Computed values

[r²SCAN] Si substituting for Mo at the Σ3 (111)[1-10] symmetric tilt grain boundary in bcc Mo, one Si atom per 0.17 nm² of boundary, pulled along its normal at 0 K with the lateral lattice held, 30-site bicrystal 4.5 Å across at its narrowest with boundaries 14 Å apart, strain counted from the clean bicrystal's length, tension positive: σn at ε = 0% = 4.8 GPa, σn at ε = 3% = 12.9 GPa, σn at ε = 6% = 19.8 GPa, σn at ε = 9% = 25.2 GPa, σn at ε = 12% = 28.7 GPa
[PBEsol] Σ3 (111)[1-10] symmetric tilt grain boundary in fcc Ir, pulled along its normal at 0 K with the lateral lattice held, 12-site bicrystal 2.7 Å across at its narrowest with boundaries 13 Å apart, 450 eV cutoff, strain counted from the clean bicrystal's length, tension positive: σn at ε = 0% = 0.3 GPa, σn at ε = 3% = 19.6 GPa, σn at ε = 6% = 33.8 GPa, σn at ε = 9% = 43.8 GPa, σn at ε = 12% = 50.3 GPa